Calculated properties

the gas-phase dissociative electron attachment e⁻ + GeF4(NHMe2) → GeF4⁻ + HNMe2 was studied in B2GP-PLYP-D3(BJ)//ωB97X-D3(BJ) (remark: not checked against measurements), where its thermodynamic energy threshold E_thr at 0 K equals -0.38 eV.